{"formula": "gaseous Nb(NH2)3F2", "xc": "ωB97X-D3(BJ)", "μ [D]": 0.67}
{"formula": "gaseous MoPhF5", "case": "name: pentafluoro(phenyl)molybdenum", "xc": "binary-encounter-Bethe (BEB) theory on G0W0 levels//ωB97X-D3(BJ)", "remark": "not checked against measurements", "σ_max (total electron-impact ionization) [Å²]": 22.9, "position of the maximum in the electron ionisation cross-section [eV]": 92}
{"formula": "hafnon (hafnium(IV) silicate)", "case": "vanadium substitutional on Hf, charge -1, spin 1, about Cs symmetry, nucleus: O with 1 Si at 1.59 Å and 1 Hf at 2.00 Å, 2.7 Å from the atom with the most spin", "xc": "HSE06", "p-orbital spin population in the atom's PAW sphere [electrons]": 0.013}
{"formula": "uncovered (111) face of iridium", "case": "band of the rock of CH3 bonded to N (mixed with the antisymmetric deformation of CH3 bonded to N; the highest in wavenumber of 3 such; 4 modes per cell) at the reacting site after the step Ti(NMe2)4 → Ti(NMe2)3* + NMe2*, cell covering 1.0 square nanometres", "xc": "PBEsol", "remark": "not checked against measurements; the product may have lower forms", "out-of-plane IR intensity per cell [km/mol]": 5.2}